{"formula": "monoclinic Cl6CrCuK", "sg": "C2", "xc": "r2SCAN+U+rVV10", "atomic volume [A^3/atom]": 25.2}
{"formula": "trigonal I7Pu3Se", "sg": "P3m1", "xc": "r2SCAN+rVV10", "atomic volume [A^3/atom]": 42.0}